hexagonal CoPd₃ [#194] was studied in DFT (PBEsol), where its crystallographic density Dx equals 11.41 g cm⁻³, its mean distance to the closest neighbouring atom equals 2.652 angstrom, its lattice parameter along the a axis equals 5.386 angstrom, its c lattice constant equals 4.384 angstrom and its average distance between Co and its 12 nearest neighbours equals 2.682 angstrom.